formula  symmetry  case  functional  remark  result
Ba2SrAs2  P-3m1  -  r²SCAN  -  electron band mass 0.42 m₀
Ca2ZrSnN4  P2/m  at 2 GPa  r²SCAN  -  V/N 13.1 Å3/atom
MgLa₃Y₂  P4/mmm  uniaxially strained by +1.5% along [110], zero transverse strain  MACE-MPA-0 (machine-learned potential)  -  lowest optical phonon frequency at Γ (imaginary shown as negative) 48.92 cm-1
LaAgPt₂Al₂  Cccm  -  PET-OMat-S (machine-learned potential)  -  formation energy per atom -0.83 eV atom⁻¹
IrAl₄  R3̄m  -  RPA@PBEsol  doubtful: it includes the strain energy of another functional's geometry  formation energy per atom -0.27 eV atom⁻¹
Sc₃InO  Pmmm  -  r²SCAN  -  formation energy per atom -1.56 eV atom⁻¹
Sb3Ga2PAs4  Imm2  -  PET-OMat-S (machine-learned potential)  -  formation energy per atom 0.09 eV atom⁻¹
La2CuAsS5  Ima2  -  PBEsol  without LO-TO splitting  highest Γ-point phonon frequency 367 cm-1
Na₂CdCl₂Br₂  I4/mmm  -  r²SCAN  -  V/N 28.9 Å3/atom
CoCu2Sn2  P-6m2  -  HSE12s  without LO-TO splitting  highest Γ-point phonon frequency 260 cm-1
Cs2K2Mg4Sb3As  I4mm  -  HSE06  -  formation energy per atom -0.69 eV atom⁻¹
BaSc₂Mg  Fm3̄m  -  LDA+SOC  -  formation energy per atom 0.31 eV atom⁻¹
zinc-blende beryllium selenide  -  biaxially strained by +0.5% in the (001) plane  PBEsol  -  static dielectric constant ε0 7.8
Sr₂La₂Ag₂Se₅S  C2/m  -  PBEsol  -  V/N 26.4 Å3/atom
MgTiAu₂Si₂  P6̄m2  -  PBEsol  -  elastic modulus C13 72.41 GPa; elastic modulus C33 159.8 GPa; elastic modulus C44 69.28 GPa; largest on-site spin moment 0.151 μ_B; ν_VRH 0.284; longitudinal wave speed cL in a polycrystal 4.873 km/s
LiZrRhSn  F-43m  -2.25% biaxial strain in the (001) plane, other dimensions held  evGW@r²SCAN  -  calculated minimum direct band gap 2.229 eV